Calculated properties

formula	case	functional	remark	energy relative to 2 perovskite CaSnO3 + 1 rock-salt CaO [meV per formula unit]
Ca3Sn2O7 in the Ruddlesden-Popper structure	fully relaxed	r2SCAN+rVV10	not checked against measurements	164.1